compound & space group & system & theory & remark & result \\
\hline
Co1 Mn2 N1 & P$\bar{6}$m2 & - & r2SCAN+rVV10 & doubtful: the run may have ended in a false, metastable or unconverged electronic or spin state & average DOS within approximately ±0.2 eV of the Fermi level 0.737 states/eV per atom; mean magnitude of the group velocity on the Fermi surface 2.413 10⁵ m/s; spin polarization near E$_F$ 18.17 %; largest local magnetic moment (spin contribution) 1.688 Bohr magnetons \\
NiAg2CuO4 & P2/m & - & DFT-PBEsol & - & average DOS within approximately ±0.2 eV of the Fermi level 0.550 states/eV per atom; spin polarization near E$_F$ -19.35 %; largest local magnetic moment (spin contribution) 0.476 Bohr magnetons \\
B4 Ta3 & Immm & under uniaxial strain of +0.75% in the [001] direction & DFT-PBEsol & - & average DOS within approximately ±0.2 eV of the Fermi level 0.260 states/eV per atom; strain energy 0.898 meV per atom; stress along the uniaxial loading direction (positive for tension) 3.771 GPa \\
Sb1 Sc4 Te4 & C2/m & under uniaxial strain of +1% in the [001] direction & DFT-r2SCAN & - & average DOS within approximately ±0.2 eV of the Fermi level 0.327 states/eV per atom; strain energy 0.541 meV per atom; stress along the uniaxial loading direction (positive for tension) 0.600 GPa \\
Al1 Nb1 Ru2 & P4/mmm & under biaxial strain of -1.5% in the (100) plane, other dimensions fixed & AM05 & - & average DOS within approximately ±0.2 eV of the Fermi level 0.300 states/eV per atom; mean magnitude of the group velocity on the Fermi surface 4.731 10⁵ m/s; strain energy 12.72 meV per atom; avg. in-plane stress (+ = tension) -9.239 GPa \\
Hf1 N1 W2 & P4/nmm & - & HSE12s+SOC & - & average DOS within approximately ±0.2 eV of the Fermi level 0.331 states/eV per atom \\
Al1 Ta2 V3 & P4/mmm & - & DFT-r2SCAN & - & average DOS within approximately ±0.2 eV of the Fermi level 0.966 states/eV per atom; Hill-averaged shear modulus G$_H$ 59.24 GPa; Young's modulus (Voigt–Reuss–Hill average) 159.8 GPa; elastic stiffness constant C$_{11}$ 250.6 GPa; elastic stiffness constant C$_{12}$ 158.7 GPa; elastic stiffness constant C$_{13}$ 122.9 GPa \\
Pt2 Ta1 Ti5 & P$\bar{4}$m2 & constrained to the TaTi$_5$Fe$_2$ lattice & DFT-PBEsol & - & average DOS within approximately ±0.2 eV of the Fermi level 0.880 states/eV per atom; Hill-averaged shear modulus G$_H$ 97.63 GPa; Young's modulus (Voigt–Reuss–Hill average) 259.3 GPa; elastic stiffness constant C$_{11}$ 434.2 GPa; elastic stiffness constant C$_{12}$ 190.2 GPa; elastic stiffness constant C$_{13}$ 154.2 GPa \\